Computed values

Task: estimate the r²SCAN+rVV10 result for tetragonal RbEuSb in No. 129.
Answer: Rb 4p electron count per atom (filled states) 6.0, Rb 4p-band center vs. VBM (occupied states) -12.85 eV, Eu 5d electron count per atom (filled states) 1.4, Eu 4f electron count per atom (filled states) 6.9, Eu 4f-band center vs. VBM (occupied states) -0.09 eV and Sb 5s electron count per atom (filled states) 1.6

Task: estimate the r²SCAN+rVV10 result for rhombohedral CsNaGa₂Cl₈ in No. 148.
Answer: Cs 5p electron count per atom (filled states) 6.0, Cs 5p-band center vs. VBM (occupied states) -5.47 eV, Ga 4s electron count per atom (filled states) 0.8, Ga 4s-band center vs. VBM (occupied states) -7.30 eV, Ga 4p electron count per atom (filled states) 1.5 and Cl 3p electron count per atom (filled states) 5.5

Task: estimate the r2SCAN result for orthorhombic Sr₂MgPd₂Zn in No. 72.
Answer: Pd 4d electron count per atom (filled states) 9.7, EF-referenced center of mass of the occupied Pd 4d partial DOS -2.99 eV, Zn 3d electron count per atom (filled states) 10 and EF-referenced center of mass of the occupied Zn 3d partial DOS -7.35 eV

Task: estimate the r2SCAN result for tetragonal Ba₉In₄N in No. 87.
Answer: Ba 5p electron count per atom (filled states) 6.0, EF-referenced center of mass of the occupied Ba 5p partial DOS -14.13 eV, In 5s electron count per atom (filled states) 1.7, EF-referenced center of mass of the occupied In 5s partial DOS -4.83 eV, In 5p electron count per atom (filled states) 3.1 and EF-referenced center of mass of the occupied In 5p partial DOS -0.65 eV

Task: estimate the r2SCAN result for monoclinic ScRuGa₂ in No. 11.
Answer: Sc 3d electron count per atom (filled states) 1.8, EF-referenced center of mass of the occupied Sc 3d partial DOS -2.11 eV, Ru 4d electron count per atom (filled states) 7.5, EF-referenced center of mass of the occupied Ru 4d partial DOS -2.26 eV, Ga 4s electron count per atom (filled states) 1.1 and EF-referenced center of mass of the occupied Ga 4s partial DOS -6.97 eV

Q: What does r2SCAN give for monoclinic AgF in No. 11?
A: The Ag 4d electron count per atom (filled states) is 9.9, the EF-referenced center of mass of the occupied Ag 4d partial DOS is -1.58 eV, the F 2p electron count per atom (filled states) is 5.7 and the EF-referenced center of mass of the occupied F 2p partial DOS is -3.99 eV.

Q: What does r2SCAN give for monoclinic K₂(H₆TeO₆)(SeO₄) in No. 15?
A: The K 3p electron count per atom (filled states) is 6.0, the K 3p-band center vs. VBM (occupied states) is -10.48 eV, the H 1s electron count per atom (filled states) is 0.3, the H 1s-band center vs. VBM (occupied states) is -5.71 eV, the Te 5s electron count per atom (filled states) is 0.8 and the Te 5s-band center vs. VBM (occupied states) is -9.95 eV.

Q: What does r2SCAN give for Y6Ir2In in Immm?
A: The In 5p electron count per atom (filled states) is 2.6 and the EF-referenced center of mass of the occupied In 5p partial DOS is -1.67 eV.

Task: estimate the r²SCAN+rVV10 result for Nb2CS2 in R-3m.
Answer: Nb 4d electron count per atom (filled states) 3.9, C 2p electron count per atom (filled states) 3.2, EF-referenced center of mass of the occupied C 2p partial DOS -4.59 eV, S 3p electron count per atom (filled states) 4.4 and EF-referenced center of mass of the occupied S 3p partial DOS -3.42 eV

Task: estimate the r²SCAN+rVV10 result for C15H16N2O2 in P-1.
Answer: C 2p electron count per atom (filled states) 2.8, C 2p-band center vs. VBM (occupied states) -4.62 eV, H 1s electron count per atom (filled states) 0.7, H 1s-band center vs. VBM (occupied states) -6.04 eV, O 2p electron count per atom (filled states) 4.8 and O 2p-band center vs. VBM (occupied states) -2.64 eV

Q: What does r²SCAN+rVV10 give for monoclinic La₁₂Co₅Rh in No. 12?
A: The La 5d electron count per atom (filled states) is 2.2, the EF-referenced center of mass of the occupied La 5d partial DOS is -1.64 eV, the La 4f electron count per atom (filled states) is 0.2, the EF-referenced center of mass of the occupied La 4f partial DOS is -1.48 eV, the Co 3d electron count per atom (filled states) is 8.0 and the EF-referenced center of mass of the occupied Co 3d partial DOS is -1.64 eV.

Q: What does r2SCAN give for tetragonal Pd₅Cu₄Ag in No. 123?
A: The Pd 4d electron count per atom (filled states) is 9.5, the EF-referenced center of mass of the occupied Pd 4d partial DOS is -2.26 eV, the Cu 3d electron count per atom (filled states) is 9.8, the EF-referenced center of mass of the occupied Cu 3d partial DOS is -1.94 eV, the Ag 4d electron count per atom (filled states) is 9.8 and the EF-referenced center of mass of the occupied Ag 4d partial DOS is -4.07 eV.

Q: What does r2SCAN give for monoclinic Y₃Mg₃Ni₂ in No. 12?
A: The Y 4d electron count per atom (filled states) is 2.4, the EF-referenced center of mass of the occupied Y 4d partial DOS is -1.48 eV, the Ni 3d electron count per atom (filled states) is 9.0 and the EF-referenced center of mass of the occupied Ni 3d partial DOS is -1.83 eV.

Q: What does r2SCAN give for tetragonal Ni₂GaAl in No. 123?
A: The Ni 3d electron count per atom (filled states) is 8.9, the EF-referenced center of mass of the occupied Ni 3d partial DOS is -2.31 eV, the Ga 4s electron count per atom (filled states) is 1.1, the EF-referenced center of mass of the occupied Ga 4s partial DOS is -7.92 eV, the Ga 4p electron count per atom (filled states) is 2.4 and the EF-referenced center of mass of the occupied Ga 4p partial DOS is -4.75 eV.

Q: What does r2SCAN give for SrZrTeO6 in P-31c?
A: The Zr 4d electron count per atom (filled states) is 1.7, the Zr 4d-band center vs. VBM (occupied states) is -2.65 eV, the Te 5s electron count per atom (filled states) is 0.7, the Te 5s-band center vs. VBM (occupied states) is -8.54 eV, the Te 5p electron count per atom (filled states) is 1.2 and the Te 5p-band center vs. VBM (occupied states) is -4.76 eV.

Q: What does r2SCAN give for monoclinic Mg₄NF₅ in No. 12?
A: The N 2p electron count per atom (filled states) is 5.2, the N 2p-band center vs. VBM (occupied states) is -1.58 eV, the F 2p electron count per atom (filled states) is 5.8 and the F 2p-band center vs. VBM (occupied states) is -6.50 eV.

Q: What does r2SCAN give for rhombohedral Hf₃Ni₈Ga in No. 160?
A: The Ga 4p electron count per atom (filled states) is 2.6 and the EF-referenced center of mass of the occupied Ga 4p partial DOS is -3.94 eV.

Task: estimate the r2SCAN result for monoclinic Cr₄Fe in No. 12.
Answer: Cr 3d electron count per atom (filled states) 5.1, EF-referenced center of mass of the occupied Cr 3d partial DOS -2.83 eV, Fe 3d electron count per atom (filled states) 6.8 and EF-referenced center of mass of the occupied Fe 3d partial DOS -2.74 eV

Task: estimate the r²SCAN+rVV10 result for tetragonal Cs₁₀Te₄S in No. 87.
Answer: S 3p electron count per atom (filled states) 5.4 and S 3p-band center vs. VBM (occupied states) -0.30 eV

Q: What does r2SCAN give for ZrFe2GeC in Cmcm?
A: The Ge 4p electron count per atom (filled states) is 3.2, the EF-referenced center of mass of the occupied Ge 4p partial DOS is -3.99 eV, the C 2p electron count per atom (filled states) is 3.4 and the EF-referenced center of mass of the occupied C 2p partial DOS is -4.24 eV.

Task: estimate the r2SCAN result for orthorhombic PdAu₅Zn₆ in No. 71.
Answer: Pd 4d electron count per atom (filled states) 9.6, EF-referenced center of mass of the occupied Pd 4d partial DOS -3.13 eV, Au 5d electron count per atom (filled states) 9.8, EF-referenced center of mass of the occupied Au 5d partial DOS -5.14 eV, Zn 3d electron count per atom (filled states) 10 and EF-referenced center of mass of the occupied Zn 3d partial DOS -7.82 eV

Task: estimate the r2SCAN result for rhombohedral Y₃Ag₃SbS₈ in No. 166.
Answer: Ag 4d electron count per atom (filled states) 9.9, EF-referenced center of mass of the occupied Ag 4d partial DOS -3.17 eV, Y 4d electron count per atom (filled states) 1.7, Sb 5s electron count per atom (filled states) 1.7, EF-referenced center of mass of the occupied Sb 5s partial DOS -9.23 eV and Sb 5p electron count per atom (filled states) 2.3

Q: What does r²SCAN+U give for triclinic ZnFeP₂O₇ in No. 2?
A: The O 2p electron count per atom (filled states) is 5.1 and the O 2p-band center vs. VBM (occupied states) is -4.64 eV.

Task: estimate the r²SCAN+U result for Sr2SmCu2GaO7 in Ima2.
Answer: Sm 5d electron count per atom (filled states) 1.3, Sm 5d-band center vs. VBM (occupied states) -3.27 eV, Cu 3d electron count per atom (filled states) 9.2, Cu 3d-band center vs. VBM (occupied states) -3.72 eV, Ga 4s electron count per atom (filled states) 0.5 and Ga 4s-band center vs. VBM (occupied states) -5.57 eV

Q: What does r2SCAN give for hexagonal Y₃IrIn₅ in No. 189?
A: The In 5p electron count per atom (filled states) is 2.3 and the EF-referenced center of mass of the occupied In 5p partial DOS is -2.60 eV.

Q: What does r2SCAN give for monoclinic KCN₄HO₅ in No. 9?
A: The H 1s electron count per atom (filled states) is 0.5, the H 1s-band center vs. VBM (occupied states) is -8.56 eV, the O 2p electron count per atom (filled states) is 4.5 and the O 2p-band center vs. VBM (occupied states) is -2.82 eV.

Task: estimate the r2SCAN result for orthorhombic MnPd₅Pt₂ in No. 55.
Answer: Mn 3d electron count per atom (filled states) 5.4, EF-referenced center of mass of the occupied Mn 3d partial DOS -2.85 eV, Pd 4d electron count per atom (filled states) 9.3, EF-referenced center of mass of the occupied Pd 4d partial DOS -2.70 eV, Pt 5d electron count per atom (filled states) 9.0 and EF-referenced center of mass of the occupied Pt 5d partial DOS -2.97 eV

Q: What does r2SCAN give for tetragonal Y₂Zn₅Al₃ in No. 115?
A: The Y 4d electron count per atom (filled states) is 2.5, the EF-referenced center of mass of the occupied Y 4d partial DOS is -1.99 eV, the Zn 3d electron count per atom (filled states) is 9.9, the EF-referenced center of mass of the occupied Zn 3d partial DOS is -7.55 eV, the Al 3p electron count per atom (filled states) is 2.7 and the EF-referenced center of mass of the occupied Al 3p partial DOS is -3.24 eV.

Task: estimate the r2SCAN result for tetragonal NiPt₃ in No. 139.
Answer: Ni 3d electron count per atom (filled states) 8.7, EF-referenced center of mass of the occupied Ni 3d partial DOS -2.06 eV, Pt 5d electron count per atom (filled states) 8.9 and EF-referenced center of mass of the occupied Pt 5d partial DOS -3.63 eV

Q: What does r²SCAN+rVV10 give for monoclinic Sn₄SiAs₆ in No. 9?
A: The Sn 5s electron count per atom (filled states) is 1.5, the EF-referenced center of mass of the occupied Sn 5s partial DOS is -7.51 eV, the Sn 5p electron count per atom (filled states) is 2.2, the Si 3p electron count per atom (filled states) is 2.5, the As 4s electron count per atom (filled states) is 1.7 and the EF-referenced center of mass of the occupied As 4s partial DOS is -10.79 eV.

Task: estimate the r2SCAN result for SrCoIn4 in Pmma.
Answer: Co 3d electron count per atom (filled states) 8.0, EF-referenced center of mass of the occupied Co 3d partial DOS -1.37 eV, In 5s electron count per atom (filled states) 1.2, EF-referenced center of mass of the occupied In 5s partial DOS -5.40 eV, In 5p electron count per atom (filled states) 2.2 and EF-referenced center of mass of the occupied In 5p partial DOS -2.91 eV

Task: estimate the r²SCAN+rVV10 result for orthorhombic FrCoAmSe₃ in No. 63.
Answer: Co 3d electron count per atom (filled states) 7.5, EF-referenced center of mass of the occupied Co 3d partial DOS -2.72 eV, Am 6d electron count per atom (filled states) 2.1, Am 5f electron count per atom (filled states) 6.4, EF-referenced center of mass of the occupied Am 5f partial DOS -0.81 eV and Se 4p electron count per atom (filled states) 4.7